r2SCAN predicts that hexagonal IrV2N in P63/mmc, No. 194 has an average volume per atom of 11.2 Å³ per atom.

r2SCAN predicts that orthorhombic Pt4Ru4Sb in Pmma, No. 51 has a bulk modulus B of 233 GPa.

PBE predicts that Cs3CrCl5 in I4/mcm has a net spin moment of 0.00 μB per atom.

r2SCAN gives rhombohedral ordered ReAs0.25P0.75 in R3, No. 146 a formation enthalpy of -0.18 eV/atom.